DFT results

| crystal | space group | functional | volume [Å³/atom] |
|---|---|---|---|
| ScPtAs | F-43m | r2SCAN | 19.2 |
| ZrV17B36 | P6/mmm | r2SCAN | 7.9 |
| Cu2SiTe2Se | Cc | r2SCAN+rVV10 | 23.8 |
| Sr7Ag24BeF48 | Cm | r2SCAN | 16.4 |
| K3BaSrBi3S8 | R-3m | r2SCAN+rVV10 | 27.6 |
| MnSn3O8 | P21/c | r2SCAN+rVV10 | 11.3 |
| AgPb3SiSe4Br3 | P63 | HSE06 | 30.6 |
| TiWBe2 | Fm-3m | PBEsol | 11.9 |
| K4Li2MgSiAs4 | I-42m | r2SCAN+rVV10 | 24.1 |
| LiNiAlBr6 | P312 | r2SCAN | 24.6 |
| Mn2ZrF8·6H2O | C2/c | r2SCAN+U+rVV10 | 9.0 |
| Zn2P2S6 | C2/m | r2SCAN+rVV10 | 19.8 |